1. Lu2InSn3O6 (C2/m), under biaxial strain of -2% in the (010) plane: DFT (PBEsol) atomic volume 15.9 Å³ per atom
2. LaCuGa2 (R-3m): PET-OMAD-S (machine-learned potential) wavenumber of the lowest-lying optical phonon at the Brillouin zone centre (negative if imaginary) 77.34 cm^-1
3. CsVTe2 (C2/c): vdW-DF-cx density of states N(E) averaged over approximately EF ± 0.2 eV 0.816 states/eV per atom, spin polarization near the Fermi level 96.79 %, maximum local spin moment 1.969 μ_B
4. Mg2Zn4Se5Te (P3): DFT (PBEsol) bulk elastic modulus 55 GPa
5. BaPt3 (R-3m), -1.5% uniaxial strain along [11-20]: DFT (r2SCAN) wavenumber of the lowest-lying optical phonon at the Brillouin zone centre (negative if imaginary) 29.39 cm^-1
6. Fr2LaInI6 (Fm-3m): DFT (PBEsol) (remark: doubtful) electron effective mass m* 1.78 m0
7. Rb2PoBr6 (I4/m): SG4 atomic volume 36.9 Å³ per atom
8. PbCd2Se3 (Imm2): DFT (r2SCAN) highest Γ-point phonon frequency of the simulation cell 178.4 cm^-1
9. ScAl2CNO (R-3m), +3% [11-20] uniaxial strain: DFT (r2SCAN) average Poisson strain -0.702 %
10. ScRh3C (Pm-3m): PBEsol+DMFT max. long-lived d moment (PM state) 0.026 μ_B, maximum instantaneous local moment of a d shell 1.241 μ_B, mass enhancement m*/m 1.125
11. OsP4 (C2221): DFT (PBEsol) electron effective mass m* 0.33 m0
12. LaCoNiP2 (I-4m2), +2% biaxial strain in (001), no Poisson relaxation: HSE12 (remark: doubtful: it relaxed to a cell whose proportions differ from the given one's by over 8%) net magnetization 0.44 μB/atom
13. Ba3SrHf2Se6S2 (C2): DFT (PBEsol) transverse wave speed cT in a polycrystalline solid 1.568 km/s, Debye temperature ΘD from the average sound velocity 166.0 K
14. NaMoCl6 (R-3), +2% [0001] uniaxial strain: SCAN net magnetization 0.12 μB/atom
15. CdHg2S3 (Cmc21): AM05 electron effective mass m* 0.05 m0
16. CdHgZn2Te4 (Cm): hybrid DFT (HSE06) calculated bandgap 1.24 eV